First-principles data

* bare copper(111), reaction HfCl4 → HfCl3* + Cl*, 0.88 nm² supercell: r2SCAN+rVV10 (remark: this method missed its lab check on barriers) activation energy E$_{a}$ referenced to the adsorbed state 0.13 eV, transition-state energy relative to the separated reactants -1.11 eV
* Si(100) 2×1 with both atoms of every dimer bearing one H, etch step (*Si)2(*SiH)SiH + HCl(g) → (*Si)2(*SiH)SiCl + H2(g) (HCl replacing H), 1.18 nm² surface cell: HSE06-D3(BJ)//r2SCAN+rVV10 (remark: r2SCAN+rVV10 missed its lab check on barriers) activation energy E$_{a}$, referenced to the adsorbed state 1.27 eV, transition-state energy relative to the separated reactants 1.05 eV, reverse barrier from the adsorbed products 1.93 eV, maximum energy climb along the path through desorption, from any state to a later one 1.27 eV
* β-Si$_{3}$N$_{4}$(0001) surface with 6.0 NH$_{2}$/nm² and 6.0 NH/nm², reaction N-H* + AlCl3 → N-AlCl2* + HCl (first ligand exchange), 1.50 nm² surface cell: rev-vdW-DF2//r2SCAN+rVV10 (remark: r2SCAN+rVV10 missed its lab check on barriers; the saddle may be that of another motion) E$_{a}$ (relative to the adsorbed state) 1.34 eV, transition-state energy relative to the separated reactants -0.84 eV, ΔE‡_rev (referenced to an intermediate) 0.26 eV, overall barrier height, largest energy difference between any state and a later, higher one, counting desorption 1.66 eV
* non-crystalline HfO$_{2}$ with 6.7 surface OH groups per square nanometer, reaction pyrrole → NC4H4* + H* (by N-H scission), 1.19 nm² supercell: ωB97M-V//r2SCAN+rVV10 (remark: r2SCAN+rVV10 missed its lab check on barriers; a higher saddle may lie on the way; an approximate top, which may be no true saddle; one patch of a glass that a learned potential made) activation energy E$_{a}$ referenced to the adsorbed state 0.66 eV, transition-state energy relative to the separated reactants -0.30 eV
* otherwise H-covered 4H-SiC(000-1) with bilayer steps, reaction CH3* → CH2* + H* (decomposition of an adsorbed fragment; the group's H moves to a surface Si atom that is two bonds from its site) at two neighbouring atoms of a step's edge (Si-CH3 and bare Si), 2.62 nm² cell: ωB97M-V//r2SCAN+rVV10 (remark: r2SCAN+rVV10 missed its lab check on barriers) activation energy 1.52 eV, backward reaction barrier 1.11 eV
* SiO$_{2}$ in the amorphous state, reaction Si-O + H2S → Si-SH + H-O of one molecule with one Si-O bond, for the bond with the lowest-energy transition state found: r2SCAN on r2SCAN+rVV10 geometries (remark: barely checked against measurements; a learned potential made the glass; probably about 0.2 eV too low, to judge by coupled cluster on molecules) reaction barrier measured from the molecule's most stable state beside the bond 1.40 eV
* slab of Si$_{0.5}$Ge$_{0.5}$(100) with OH and H bonded to the Si and Ge atoms of each dimer, respectively, on alternating sides of the row, etch step (*Ge)2(*GeH)Si(OH) + HF(g) → (*Ge)2(*GeH)SiF + H2O(g) (HF replacing OH), 1.22 nm² slab cell, reaction at the Si with starting bonds of 1.66 Å to O and 2.39, 2.39 and 2.46 Å to Ge, of which the 1.66 Å one is cleaved: HSE06-D3(BJ)//r2SCAN+rVV10 (remark: r2SCAN+rVV10 missed its lab check on barriers; one random arrangement of the alloy) forward barrier from the adsorbed state 1.20 eV, transition-state energy relative to the separated reactants 0.57 eV, reverse barrier from the adsorbed products 1.35 eV
* hydroxylated (0001) surface of α-Al$_{2}$O$_{3}$ with a bridging OH density of 15.3 nm⁻², reaction O-SiMe3* + H2O → O-H* + SiMe3(OH) (inhibitor's displacement; following O-H* + SiMe3(NMe2) → O-SiMe3* + HNMe2; the grafted Si is bonded to one O of the surface), 1.37 nm² surface cell: r2SCAN+rVV10 (remark: not checked against measurements; other bonds change too; the saddle covers only part of the step) E$_{a}$ (relative to the adsorbed state) 2.04 eV, transition-state energy relative to the separated reactants 1.36 eV, reverse barrier from the adsorbed products 2.11 eV